Calculated properties

Cr2 F7 Na1 (C2/c) by PBE+U => formation energy -3.06 eV/atom
Mo1 S2 Se2 W1 (P3m1) by TPSS (remark: doubtful: it includes the strain energy of another functional's geometry) => formation energy -0.70 eV/atom
RuCo2Ni2Si10 (I4mm) by PBEsol => formation energy -0.50 eV/atom
Cu2AgAl2 (R-3m) by PET-OMat-S (machine-learned potential) => formation energy -0.04 eV/atom
MoVN2 (Pmm2) by PBEsol (remark: doubtful: it includes the strain energy of another functional's geometry) => formation energy -0.98 eV/atom
Tl3NbS2Se2 (Fmm2) by PBEsol => formation energy -0.57 eV/atom
Fe2 Nb2 O7 (Ima2) by PBE+U => formation energy -2.42 eV/atom
As2 Ga1 In2 Sb1 (P3m1) by PET-OMAD-S (machine-learned potential) => formation energy -0.13 eV/atom
Ge1 O4 Si1 (P321) by LAK (remark: doubtful: it includes the strain energy of another functional's geometry) => formation energy -2.43 eV/atom
Ba1 P2 Ru2 (I4/mmm) by r2SCAN (remark: doubtful: it includes the strain energy of another functional's geometry) => formation energy -1.06 eV/atom
Al1 As1 Nb6 (Pm3̄) by optB88-vdW (remark: doubtful: it includes the strain energy of another functional's geometry) => formation energy -0.22 eV/atom
O5 Ta1 V1 (I4mm) by PBE => formation energy -2.42 eV/atom
Co1 Pd3 Si10 Ti1 (R3m) by vdW-DF (remark: doubtful: it includes the strain energy of another functional's geometry) => formation energy -0.05 eV/atom
As2 In2 Mg1 (R3̄m) by r2SCAN => formation energy -0.41 eV/atom
As2 Hf1 Mo1 O2 (C2/m) by PBEsol => formation energy -1.42 eV/atom
Ga2 In1 N5 Sc2 (R3m) by LDA => formation energy -1.27 eV/atom
WTaSe4 (P-6m2) by LDA (remark: doubtful: it includes the strain energy of another functional's geometry) => formation energy -0.70 eV/atom
Al1 Se3 Y1 (R3c) by PBE => formation energy -1.26 eV/atom
Mg2 O5 Zn3 (Cm) by AM05 (remark: doubtful: it includes the strain energy of another functional's geometry) => formation energy -1.91 eV/atom
beta-quartz SiO₂ by PBEsol+D3 => formation energy -2.81 eV/atom [measured: SiO2 (phase not stated): formation enthalpy = -911 kJ/mol]
Pb2 S1 Se5 Sn4 (Cm) by PW91 (remark: doubtful: it includes the strain energy of another functional's geometry) => formation energy -0.53 eV/atom
MgCd2HgTe4 (Amm2) by PET-MAD-S 1.6 (machine-learned potential) => formation energy -0.62 eV/atom
Ag1 As4 Cu1 La2 (P4̄m2) by MACE-MPA-0 (machine-learned potential) => formation energy -0.83 eV/atom
Ga1 P1 (I4̄m2) by LDA (remark: doubtful: it includes the strain energy of another functional's geometry) => formation energy 0.02 eV/atom [measured: Ga1 P1 (cubic, F-43m): formation enthalpy = -102 kJ/mol, or -0.529 eV/atom]
Mg3 S1 Se1 Te1 (P3m1) by PW91 (remark: doubtful: it includes the strain energy of another functional's geometry) => formation energy -1.18 eV/atom
Ga1 In3 N7 Sc3 (R3m) by PET-OMAD-S (machine-learned potential) => formation energy -0.83 eV/atom
Ga3AlN4 (Cm), Cm order with 29% unlike pairs by r2SCAN+D3(BJ) (remark: doubtful: it includes the strain energy of another functional's geometry) => formation energy -0.89 eV/atom
H2 Zr1 (I4₁/amd) by PBE => formation energy -0.20 eV/atom [measured: H2 Zr1 (I4/mmm): formation enthalpy = -40.4 kcal/mol, or -0.584 eV/atom (single crystal, 298.15 K)]
MoReS4 (P-6m2) by rev-vdW-DF2 => formation energy -0.71 eV/atom
C5 Hf1 Nb5 (Cm) by PBE => formation energy -0.76 eV/atom
MgZnTe2 (R3m) by PBEsol => formation energy -0.59 eV/atom
Ba1 Hf1 O6 Ti2 (I4̄2m) by SevenNet-0 (machine-learned potential) => formation energy -2.94 eV/atom